{"compound": "Li/N-terminated diamond(111) contact", "method": "r2SCAN with HSE06 band edges", "remark": "this method failed its lab check", "barrier height ΦBn [eV]": 0.56, "barrier height ΦBp [eV]": 4.74}
{"compound": "a-Ta0.9Ga0.1O2.4/4H-SiC stack", "method": "dielectric-dependent PBE0", "remark": "a learned potential made the glass", "calculated insulator bandgap Eg [eV]": 5.656}